DFT results

When LiPHF5 (space group P-1) (gap: G0W0) is calculated with the Bethe-Salpeter equation (on r2SCAN's bands), the S_1 exciton binding energy (BSE) is 3.119 eV, the splitting between the lowest singlet and the lowest bright exciton is 0.000 meV, the splitting between the lowest singlet and the first non-dark singlet is 0.000 meV, the total oscillator strength f_tot of the first bright exciton is 2.86 per nm³, the polarization-maximized oscillator strength of the lowest bright excitonic transition is 8.6 per nm³ and the singlet–triplet exchange splitting of the lowest exciton is 1126.8 meV. We ran the Bethe-Salpeter equation (on r2SCAN's bands) on Cs2YInCl6 (space group Fm-3m, no. 225) and found that its S_1 exciton binding energy (BSE) is 0.677 eV, its splitting between the lowest singlet and the lowest bright exciton is 0.000 meV and its singlet–triplet exchange splitting of the lowest exciton is 828.2 meV. We ran the Bethe-Salpeter equation (on r2SCAN's bands) on 2H-BaNiO3 (space group P63/mmc, no. 194) and found that its S_1 exciton binding energy (BSE) is 1.247 eV, its splitting between the lowest singlet and the lowest bright exciton is 839 meV, its total oscillator strength f_tot of the first bright exciton is 2.45 per nm³ and its singlet–triplet exchange splitting of the lowest exciton is 400.8 meV. We ran the Bethe-Salpeter equation (on r2SCAN's bands) on scheelite LaNbO4 (gap: HSE06) and found that its S_1 exciton binding energy (BSE) is 1.115 eV, its splitting between the lowest singlet and the lowest bright exciton is 98 meV, its total oscillator strength f_tot of the first bright exciton is 0.24 per nm³, its polarization-maximized oscillator strength of the lowest bright excitonic transition is 0.7 per nm³ and its singlet–triplet exchange splitting of the lowest exciton is 165.0 meV. We ran the Bethe-Salpeter equation (on r2SCAN's bands) on K2NaH3 (space group P-3m1, no. 164) and found that its S_1 exciton binding energy (BSE) is 1.052 eV, its splitting between the lowest singlet and the lowest bright exciton is 0.000 meV, its total oscillator strength f_tot of the first bright exciton is 8.85 per nm³, its polarization-maximized oscillator strength of the lowest bright excitonic transition is 13.3 per nm³ and its singlet–triplet exchange splitting of the lowest exciton is 380.4 meV. We ran the Bethe-Salpeter equation (on r2SCAN's bands) on K2HfS2F2 (space group C2/m, no. 12) and found that its S_1 exciton binding energy (BSE) is 0.920 eV, its splitting between the lowest singlet and the lowest bright exciton is 0.000 meV, its splitting between the lowest singlet and the first non-dark singlet is 0.000 meV, its total oscillator strength f_tot of the first bright exciton is 1.99 per nm³, its polarization-maximized oscillator strength of the lowest bright excitonic transition is 6.0 per nm³ and its singlet–triplet exchange splitting of the lowest exciton is 125.8 meV. When Li4NH (space group I41/a) is calculated with the Bethe-Salpeter equation (on r2SCAN's bands), the S_1 exciton binding energy (BSE) is 0.464 eV and the singlet–triplet exchange splitting of the lowest exciton is 99.0 meV. We ran the Bethe-Salpeter equation (on r2SCAN's bands) on SrPO3F (space group P21/c) (gap: G0W0) and found that its S_1 exciton binding energy (BSE) is 1.153 eV, its splitting between the lowest singlet and the lowest bright exciton is 702 meV, its splitting between the lowest singlet and the first non-dark singlet is 702 meV, its total oscillator strength f_tot of the first bright exciton is 0.16 per nm³, its polarization-maximized oscillator strength of the lowest bright excitonic transition is 0.5 per nm³ and its singlet–triplet exchange splitting of the lowest exciton is 164.0 meV.